First-principles data

compound & space group & system & method & remark & result \\
\hline
amorphous In-Ga-Zn-O (In:Ga:Zn = 4:1:1) & - & H atom (neighbours In at 1.86 Å (which has 4 O), In at 1.90 Å (5 O); nearest O at 2.69 and 2.78 Å) at an O vacancy holding one H (charge +1; as H on metal; the missing O was bonded to 2 In and 1 Ga; nearest metals In at 2.0 Å, In at 2.2 Å, Ga at 2.9 Å, In at 3.3 Å and In at 3.9 Å) & r2SCAN & such values missed their lab check, which had only other elements; a learned potential made the glass; includes a lasting rearrangement of the glass & nuclear quadrupole coupling constant C_Q of ²H 0.077 MHz; quadrupole asymmetry parameter η 0.01 \\
α-quartz SiO2(0001) with 9.7 geminal silanols per nm², then modified (added HCl: 0.7 per nm²) & - & recoil ejection of HCl from the surface, kick along the outward normal to the group HCl as a whole, which has no covalent bonds to the surface and whose Cl is outermost, 1.44 nm² cell at 0 K, one trajectory after a recoil of 0.4004 eV & r²SCAN molecular dynamics & - & E$_{k}$ of HCl normal to the surface (t = 37.3 fs) 0.29 eV; E$_{k}$ of HCl normal to the surface (t = 83.8 fs) 0.15 eV; E$_{k}$ of HCl normal to the surface (t = 157.3 fs) 0.06 eV \\
gas-phase ion-pair process e⁻ + CrO$_{2}$(OH) → CrO$_{2}$⁺ + OH⁻ + e⁻ & - & - & PBE0-D3(BJ)//ωB97X-D3(BJ) & not checked against measurements; the double hybrid and the other functionals disagree & 0 K thermochemical limit for the reaction 12.15 eV \\
monoclinic HfO$_{2}$ & P2$_{1}$/c & iron in an interstitial position, charge +1, spin 3/2, about Ci symmetry, nucleus: O with 1 Fe at 2.01 Å and 3 Hf at 2.09 to 2.18 Å, 2.01 Å from the atom with the most spin, mean of 2 alike & HSE06 & the sign means little, as η is near 1 & ¹⁷O nuclear quadrupole coupling e²Qq/h -1.26 MHz; η 0.91 \\
wurtzite-structure GaN with 16.7% of its cation sites occupied by Dy & - & stress-free, one quasi-random Ga40Dy8N48 cell & r²SCAN+rVV10 & not checked against measurements & k$_{t}$^2 4.8 % \\
SiHOC(CH$_{3}$)(CHC(CH$_{3}$)(O))* → acac* + SiH* on Co/Si-terminated CoSi(100) & - & acac: acetylacetonate & optB88-vdW//rev-vdW-DF2 & the same calculation in rev-vdW-DF2 missed its lab check; the barrier may be too low, as DFT didn't follow the whole path & E$_{a}$ from the adsorbed reactant 1.03 eV \\
gas-phase reaction Ba(NMe2)2 → BaH(NMe2) + MeN=CH2 & - & - & r²SCAN-D4//PBE0-D3(BJ) & not checked against measurements; the saddle lies below the separated products & enthalpy of activation at 298 K (one step) 108.4 kJ/mol \\
dissociation of adsorbed SiI$_{3}$CH$_{2}$CHCH$_{2}$ into adsorbed SiI$_{2}$CH$_{2}$CHCH$_{2}$ and an adsorbed I atom on Si-terminated PtSi(011) (axes b < a < c) & - & - & rev-vdW-DF2 & this method missed its lab check; the barrier may be too low, as DFT didn't follow the whole path & E$_{a}$ from the adsorbed reactant 0.34 eV; apparent activation energy relative to the gas-phase reactant -1.69 eV \\
model native oxide of Mo: a-MoO$_{3}$, 4.1 OH nm⁻² & - & reaction Ru(tmm)(CO)3 → Ru(tmm)(CO)2* + CO (Ru(tmm)(CO)3 = tricarbonyl(trimethylenemethane)ruthenium), 1.46 nm² cell, gas at 10 Pa & transition-state theory on rev-vdW-DF2//r²SCAN+rVV10 & this method missed its lab check on sticking probabilities; a lower path may exist; its electronic state is in doubt; may be too low, as electrons probably enter the slab's coarsely sampled conduction band; one patch of a glass that a learned potential made; with estimated vibrations & log10 of the rate constant from the adsorbed state in s⁻¹ at 250 °C -4.4 \\
CO⁺ + IrH(CO)$_{3}$ + 2e⁻ fragmentation channel of gas-phase IrH(CO)$_{4}$ under electron impact & - & - & ωB97M-V//ωB97X-D3(BJ) & not checked against measurements & 0 K thermochemical limit for the reaction 15.34 eV \\
one tin atom on an unsupported 1T-PtSe$_{2}$ monolayer with two selenium vacancies, one on each side, at the closest possible distance & - & - & RPBE on r²SCAN+rVV10 geometries & not checked against measurements; leaving the opening costs more & cross-layer diffusion barrier starting at the landing site 1.44 eV \\
polar o-Hf$_{0.5}$Zr$_{0.5}$O$_{2}$ with 6.25% of the cations replaced by Sc and 1.56% of the O sites left vacant as compensation & - & (111) film at 0% biaxial strain, one quasi-random Hf15Zr15Sc2O63 cell, uniform polarization reversal with the polar and spacer layers swapping roles & LDA & the same calculation in r2SCAN+rVV10 missed its lab check; real films switch at far lower fields & intrinsic coercive field from the maximum slope of the switching path, forward 11.5 MV/cm; intrinsic switching field from the maximum slope of the energy path, backward 10.5 MV/cm \\
Si at the Σ5 (001) twist grain boundary in fcc Ir & - & one solute atom per 0.74 nm² & PBEsol & only its sign in r2SCAN was checked against measurements & change in ideal work of separation per segregant atom, Rice-Wang thermodynamic model, segregant remaining at its as-fractured site (negative if embrittling) -0.27 eV \\
gas-phase dissociative ionization e⁻ + CF3CF2CHF2 → n-C3F7⁺ + H + 2 e⁻ & - & parent molecule: 1,1,1,2,2,3,3-heptafluoropropane & r²SCAN-D4//ωB97X-D3(BJ) & - & 0 K thermochemical limit for the reaction 13.27 eV \\
(Zn, Si)-codoped w-AlN with Zn on 8.33% and Si on 8.33% of cation sites & - & (0001) film at -3% biaxial strain, one quasi-random Al40Zn4Si4N48 cell & r²SCAN+rVV10 & - & mass per unit volume 3.704 g cm⁻³; effective polar phonon wavenumber perpendicular to c 705 1/cm; effective polar-mode frequency along the c-axis 652 1/cm \\
Ru(0001) (clean) vs. a-HfO$_{2}$ (6.7 OH nm⁻²) & - & initial uptake of bis(2,4-dimethylpentadienyl)ruthenium with no inhibitor, precursor at 10 Pa & transition-state theory on r²SCAN+rVV10 (no better than guessing on published processes) & this method missed its lab check on sticking probabilities; first steps on ideal surfaces, not a film's selectivity; one patch of a glass that a learned potential made; the limits are for a further step that takes 1 s or no time; this approach missed its lab check on selectivity; uptake on HfO2 is rough; uptake on Ru(0001) may be too high & lower limit of the common logarithm of the Ru(0001)-to-HfO$_{2}$ uptake-rate ratio at 150 °C 0.0; orders of magnitude by which uptake on Ru(0001) is faster than on HfO$_{2}$ at 150 °C, upper limit 6.5 \\